HSE06 predicts that Ba4MnN4 (barium manganese nitride) in P-1, No. 2 has a calculated minimum direct band gap of 0.67 eV.

HSE06 gives TcAlSi (technetium aluminum silicide) in P4/nmm, No. 129 a calculated minimum direct band gap of 1.65 eV and a calculated band gap with SOC of 1.36 eV.

HSE06 gives Sm2Mn3Sb4S12 in P-1, No. 2 (remark: 4f levels left out) a calculated minimum direct band gap of 2.03 eV and a calculated band gap with SOC of 1.67 eV. As measured, Sm2Mn3Sb4S12 (C2/m) has an optical gap of 1.5 eV.

HSE06 predicts that BaAg2SiSe2S2 in C2, No. 5 has a calculated minimum direct band gap of 2.18 eV and a calculated band gap with SOC of 1.58 eV.

HSE06 predicts that Sr2IrNbO6 (strontium iridium niobium oxide) in Fm-3m, No. 225 has a calculated minimum direct band gap of 3.15 eV, a calculated band gap with SOC of 2.82 eV and a calculated smallest direct gap including spin–orbit coupling (SOC) of 2.97 eV.

HSE06 gives Ba2YCr2F11 in P32 a calculated minimum direct band gap of 4.27 eV.

HSE06 predicts that MoSe4Br in P-1, No. 2 has a calculated minimum direct band gap of 1.95 eV and a calculated band gap with SOC of 1.78 eV.

GW (G0W0@r2SCAN) predicts that Ca3SnTe4 (calcium tin telluride) in P4/mmm, No. 123 has a calculated minimum direct band gap of 1.11 eV, a quasiparticle renormalization factor Z at the VBM of 0.76, a quasiparticle weight at the conduction band minimum of 0.76, a calculated band gap with SOC of 0.97 eV and a calculated smallest direct gap including spin–orbit coupling (SOC) of 0.97 eV.

HSE06 gives Cs3Sn2GeBr9 in P-3m1, No. 164 a calculated minimum direct band gap of 0.75 eV, a calculated band gap with SOC of 0.44 eV and a calculated smallest direct gap including spin–orbit coupling (SOC) of 0.44 eV.

HSE06 gives BaTiO3 (barium titanium oxide) in P-3m1, No. 164 a calculated minimum direct band gap of 3.21 eV and a calculated band gap with SOC of 3.20 eV. As measured, BaTiO3 (perovskite, P4mm) has a band gap of 3.3 eV (approximate). As measured, BaTiO3 (tetragonal, P4mm) has a smallest direct gap of 3.05 eV (single crystal, 298 K, from k^2 extrapolation, optical absorption edge).

HSE06 predicts that Ba(SeH)I in C2/m, No. 12 has a calculated minimum direct band gap of 4.42 eV, a calculated band gap with SOC of 4.21 eV and a calculated smallest direct gap including spin–orbit coupling (SOC) of 4.35 eV.

HSE06 gives C6H8N2O6 in C2/c, No. 15 a calculated minimum direct band gap of 4.63 eV and a calculated band gap with SOC of 4.60 eV.

HSE06 gives Rb2PbPuS4 (rubidium lead plutonium sulfide) in P2/m, No. 10 a calculated minimum direct band gap of 1.20 eV.

HSE06 gives Rb2KNpO4 (rubidium potassium neptunium oxide) in C2/m, No. 12 a calculated minimum direct band gap of 3.43 eV.

HSE06 predicts that TlCeIn2Cl6 (thallium cerium indium chloride) in R3, No. 146 has a calculated minimum direct band gap of 4.27 eV.

HSE06 gives AgHBr in Fmmm, No. 69 a calculated minimum direct band gap of 3.32 eV and a calculated band gap with SOC of 3.11 eV.

HSE06 gives C7H5BrO2 in C2/c, No. 15 a calculated minimum direct band gap of 4.13 eV and a calculated band gap with SOC of 4.12 eV.

r2SCAN predicts that Na6CoSe4 (sodium cobalt selenide) in P63mc, No. 186 has a calculated minimum direct band gap of 1.75 eV.

HSE06 gives Ba2CdNpS5 (barium cadmium neptunium sulfide) in Cmc21, No. 36 a calculated minimum direct band gap of 2.33 eV.

HSE06 predicts that RbTaB2O6 in Pmn21 has a calculated minimum direct band gap of 5.46 eV, a calculated band gap with SOC of 5.12 eV and a calculated smallest direct gap including spin–orbit coupling (SOC) of 5.40 eV.

HSE06 gives Ca2NiSbO6 in P21/m, No. 11 a calculated minimum direct band gap of 0.99 eV.

HSE06 predicts that Sr2BiScO6 (strontium bismuth scandium oxide) in Fm-3m, No. 225 has a calculated minimum direct band gap of 3.89 eV, a calculated band gap with SOC of 3.89 eV and a calculated smallest direct gap including spin–orbit coupling (SOC) of 3.93 eV.

HSE06 predicts that LaPrNd2O4Se3 in Amm2, No. 38 (remark: 4f levels left out) has a calculated minimum direct band gap of 2.23 eV.

r2SCAN+rVV10 gives SrSbSe3 in P212121, No. 19 a calculated minimum direct band gap of 0.74 eV and a calculated band gap with SOC of 0.62 eV.